Calculated properties

gas-phase formation of ZrH4 and HCl from ZrH3Cl and H2 by protonolysis by collision-limit rate theory on PW6B95-D3(BJ)//ωB97X-D3(BJ) (remark: the same calculation in ωB97M-V missed its lab check on rates; no saddle was found, and the real rate may be far lower) => log10 of an upper bound on the rate constant in cm³ molecule⁻¹ s⁻¹ (100 °C, high-pressure limit) -39.1, log10 of an upper bound on the rate constant in cm³ molecule⁻¹ s⁻¹ (200 °C, high-pressure limit) -32.7, log10 of an upper bound on the rate constant in cm³ molecule⁻¹ s⁻¹ (300 °C, high-pressure limit) -28.5, log10 of an upper bound on the rate constant in cm³ molecule⁻¹ s⁻¹ (400 °C, high-pressure limit) -25.6
cubic diamond (C), Al on a lattice site next to S on a lattice site, charge -1 by r²SCAN (remark: such values missed their lab check; one k-point can split like atoms by about 0.3 eV) => initial-state C 1s binding-energy shift from the perfect crystal (mean over 2 atoms 3.2 Å from the defect's centre, the 3rd highest in value of 3 sorts there) -0.74 eV, initial-state C 1s binding-energy shift from the perfect crystal (one atom 3.2 Å from the defect's centre, the 2nd highest in value of 3 sorts there) -0.64 eV, initial-state C 1s binding-energy shift from the perfect crystal (one atom 3.2 Å from the defect's centre, the highest in value of 3 sorts there) -0.38 eV, initial-state C 1s binding-energy shift from the perfect crystal (mean over 2 atoms 3.3 Å from the defect's centre) -0.53 eV, initial-state C 1s binding-energy shift from the perfect crystal (one atom 4.1 Å from the defect's centre) -0.82 eV
Si(111) capped by a monolayer of H, one on each topmost Si, etch step (*Si)SiF3 + F(g) → *Si• + SiF4(g) (F• breaking the last Si-Si back bond), 1.15 nm² cell by rev-vdW-DF2//r²SCAN+rVV10 (remark: not checked against measurements) => reaction energy (from the separated reactants to the separated products) -3.82 eV
bare Ir(111), ordered monolayer of the alcohol C10H5F17O (R-OH → RO* + ½ H2, R = 1H,1H,2H,2H-perfluorodecyl), 2.24 molecules per nm², 1 per cell by r²SCAN+rVV10 on rev-vdW-DF2 geometries (remark: not checked against measurements; a thicker slab probably binds a little more strongly) => reaction energy per molecule (from the uncoated surface and the gas, negative if favourable) -0.80 eV
RhCl(PF3)2(ads) → RhCl(PF3)(ads) + PF3(ads) on Si-covered Rh(211), initial Si coverage 4.5 atoms nm⁻², 1.78 nm² cell by r²SCAN+rVV10//rev-vdW-DF2 (remark: the same calculation in rev-vdW-DF2 missed its lab check on clean surfaces' barriers; a bond is so stretched that an adsorbate may be little more than its pieces; it may split as it lands; no saddle, as the path falls straight to the products; the slab's lower magnetic state isn't used; further bonds break past the saddle; the top lies below the separated reactants or products) => energy of the proposed path's top above the adsorbed reactant -0.18 eV
O interstitial in amorphous In-Zn-O (In:Zn = 2:1), at a site where it rests at charge 0 as a peroxide ion, with O bonded to In at 2.26 Å, In at 2.31 Å, In at 2.34 Å, and O bonded to In at 2.22 Å, In at 2.33 Å, Zn at 2.47 Å, Fermi level at the conduction band minimum, against ½O2 by HISS (remark: a learned potential made the glass; not checked against measurements, and a related check on crystals missed; a single hole may be bound too weakly; one site in one model; includes a lasting rearrangement of the glass) => formation energy (charge -1) -0.13 eV
rutile TiO2 (P42/mnm), Rh atom occupying a Ti lattice site, charge +2, spin 3/2, about C2 symmetry, nucleus: O with 1 Rh at 1.82 Å and 2 Ti at 2.19 to 2.20 Å, 1.82 Å from the atom with the most spin, mean of 2 alike by r²SCAN on HSE06 geometries (remark: the ground state is unsure; in a test radical the isotropic part was over 25% off the all-electron value) => isotropic ¹⁷O hyperfine coupling a -20.5 MHz, axial ¹⁷O hyperfine coupling b (A∥ = a + 2b) -15.6 MHz
zircon-type ZrSiO4, oxygen–silicon divacancy, charge -1, spin 1/2, about C1 symmetry by PBEsol on HSE06 geometries (remark: this charge is never the stable one) => net spin on all the O atoms 0.99 electrons, net spin on all the Si atoms 0.01 electrons, net spin on all the Zr atoms 0.00 electrons
zinc-blende CdTe (F-43m), Pb atom occupying a Cd lattice site by HSE06 => zero phonon line (electron capture at charge +1) 1.07 eV, relaxation energy (electron capture at charge +1) 0.27 eV, mean phonon energy (electron capture at charge +1) 16 meV, lower bound on the Huang Rhys factor (electron capture at charge +1) 17.3, classical barrier to nonradiative capture (electron capture at charge +1) 0.58 eV, emission peak if radiative (electron capture at charge +1) 0.79 eV
amorphous oxide of In and Zn in the atomic ratio 1:3, O atom (bonded to 1 In and 3 Zn; 2.79 Å from the defect) at an O vacancy with one H 2.4 Å away (charge -1; as H on metal; the missing O was bonded to 1 In and 3 Zn; the metals nearest to the vacant site are In at 1.7 Å, Zn at 1.8 Å, Zn at 2.0 Å, Zn at 2.3 Å and In at 3.3 Å) by r²SCAN (remark: such values missed their lab check; a learned potential made the glass; it may ionize in a larger cell; metals trap two of the electrons, and in HSE06 such forms are almost never as stable as charge +1) => quadrupole coupling C_Q of ¹⁷O 4.90 MHz, field-gradient asymmetry η 0.28
zircon-type HfSiO4, B atom occupying a Si lattice site, net spin 2 μB at charge +1 and 1 μB at charge 0 by HISS (remark: the same atoms are lower as another defect) => mass-weighted displacement ΔQ between the charge states (+1/0) 3.45 amu^½ Å, largest displacement of an atom between the charge states (+1/0) 0.39 Å
4H-SiC, Ni atom occupying a Si lattice site, 4H polytype, hexagonal (h) Si site, charge -2, 2 unpaired electrons, no free-carrier scattering, 1e20 defects/cm³ by HSE06 (partly with r²SCAN force constants) + T-matrix and Boltzmann transport (remark: the same calculation in r2SCAN missed its lab check on dopants that give free carriers; the defect's scattering is probably a little low; leaves out scattering by the defect's spin or reorientation; from a small supercell, whose images affect the defect strongly) => mean phonon-defect scattering rate (2 THz) 0.79 ns⁻¹, mean phonon-defect scattering rate (3 THz) 6.1 ns⁻¹, mean phonon-defect scattering rate (4 THz) 56 ns⁻¹, mean phonon-defect scattering rate (6 THz) 230 ns⁻¹, mean phonon-defect scattering rate (8 THz) 110 ns⁻¹, mean phonon-defect scattering rate (12 THz) 97 ns⁻¹